Simulation summary

## NaLaHfZrO6 in I-4
r2SCAN meta-GGA results
remark: doubtful
electron effective mass m*: 1.27 m_0

## ordered Sn0.5Si0.125Ge0.375O2 in Pmm2, orthorhombic
DFT-LDA results
electron effective mass m*: 0.18 m_0

## In2Ga2AlP5 in Cm
PBEsol+D3(BJ) results
remark: doubtful
electron effective mass m*: 0.11 m_0

## NaLiTaNbO6 in R3
DFT (PBE) results
electron effective mass m*: 1.29 m_0

## paraelectric LiNbO3 in R-3c
DFT (PBE) results
remark: doubtful
electron effective mass m*: 0.60 m_0

## ordered SnS1.5Se0.5 in Cm, monoclinic, ultrathin sheet, layer number N = 1
PBE+D3(BJ) results
remark: doubtful
electron effective mass m*: 0.36 m_0

## SnGeSi2O8 in P1
PBE+D3(BJ) results
electron effective mass m*: 0.67 m_0

## ordered ScAuSn0.25Ge0.75 in P-43m, cubic
DFT (PBEsol) results
remark: doubtful: the gap is so narrow that the bands may be inverted
electron effective mass m*: 0.58 m_0

## ordered AlSb0.5As0.5 in Pmc21, orthorhombic
PW91 results
electron effective mass m*: 0.14 m_0

## ScIn3AlGaN6 in Cm, monoclinic
DFT (PBEsol) results
electron effective mass m*: 0.15 m_0

## Sb3AsTa4O16 in P2
DFT (PBE) results
remark: doubtful
electron effective mass m*: 1.70 m_0

## ordered CdIn0.5Ga1.5S4 in C2, monoclinic
r2SCAN meta-GGA results
electron effective mass m*: 0.24 m_0

## ordered Hf0.5Zr0.5S1.5Se0.5 in Pm, monoclinic
rev-vdW-DF2 results
remark: doubtful
electron effective mass m*: 0.53 m_0

## ordered Zn0.25Cd0.75Te0.25Se0.5S0.25 in Cm, monoclinic
PBE+D3 results
electron effective mass m*: 0.07 m_0

## ScInGe2O7 in C2, monoclinic
DFT (PBEsol) results
electron effective mass m*: 0.37 m_0

## BaTeO4 (barium tellurate) in I41/a, tetragonal
DFT (PBEsol) results
electron effective mass m*: 0.48 m_0